Calculations on ZnSiN2 in No. 160 with revPBE yield an electron effective mass of 0.19 m₀.

Calculations on HfGeSiSe6 in P2 with MACE-MPA-0 (machine-learned potential) yield an enthalpy of formation of -0.36 eV/atom.